With HSE06, we obtain for KAgFeBr5 (space group C2/c) a magnitude of the largest Fe magnetic moment within atomic spheres of 3.92 μ_B and a magnitude of the largest Br magnetic moment within atomic spheres of 0.13 μ_B. Calculations on Ag2AuF6 (space group P2_1/c) with HSE06 yield a magnitude of the largest Ag magnetic moment within atomic spheres of 0.32 μ_B and a magnitude of the largest F magnetic moment within atomic spheres of 0.15 μ_B. Calculations on FeP4O11 (space group P-1) with HSE06 yield a magnitude of the largest Fe magnetic moment within atomic spheres of 3.48 μ_B. With HSE06, we obtain for RbNiCoCl6 (space group P312) a magnitude of the largest Ni magnetic moment within atomic spheres of 1.69 μ_B. With HSE06, we obtain for Mg4VO5 (space group I4/m) a magnitude of the largest V magnetic moment within atomic spheres of 2.21 μ_B. With HSE06, we obtain for Tl3Ce3InS8 (space group R-3m) a magnitude of the largest Ce magnetic moment within atomic spheres of 0.98 μ_B. With HSE06, we obtain for MgFeAlO4 (space group P4122) a magnitude of the largest Fe magnetic moment within atomic spheres of 4.04 μ_B and a magnitude of the largest O magnetic moment within atomic spheres of 0.17 μ_B. Calculations on Mg2CrV3O8 (space group R-3) with HSE06 yield a magnitude of the largest Cr magnetic moment within atomic spheres of 2.45 μ_B and a magnitude of the largest V magnetic moment within atomic spheres of 1.53 μ_B. Calculations on AgCu2SiF8 (space group P-1) with HSE06 yield a magnitude of the largest Cu magnetic moment within atomic spheres of 0.43 μ_B. With HSE06, we obtain for KLiPdF5 (space group C2/c) a magnitude of the largest Pd magnetic moment within atomic spheres of 0.56 μ_B. With HSE06, we obtain for CuFeCr2O7 (space group P1) a magnitude of the largest Fe magnetic moment within atomic spheres of 3.95 μ_B, a magnitude of the largest Cr magnetic moment within atomic spheres of 1.50 μ_B, a magnitude of the largest Cu magnetic moment within atomic spheres of 0.75 μ_B and a magnitude of the largest O magnetic moment within atomic spheres of 0.18 μ_B. Calculations on SrCoCmO4 (space group I4mm) with HSE06 yield a magnitude of the largest Cm magnetic moment within an atomic sphere of 6.44 μ_B. With HSE06, we obtain for Ba3InSn2O9 (space group P-3m1) a magnitude of the largest O magnetic moment within atomic spheres of 0.15 μ_B. With HSE06, we obtain for Ni5PdSe8 (space group F-43m) a magnitude of the largest Ni magnetic moment within atomic spheres of 1.19 μ_B, a magnitude of the largest Pd magnetic moment within atomic spheres of 0.41 μ_B and a magnitude of the largest Se magnetic moment within atomic spheres of 0.14 μ_B. With HSE06, we obtain for CrPaZrO6 (space group P-31c) a magnitude of the largest Cr magnetic moment within atomic spheres of 2.57 μ_B. Calculations on Ca2V3O8 (space group C2/m) with HSE06 yield a magnitude of the largest V magnetic moment within atomic spheres of 0.80 μ_B.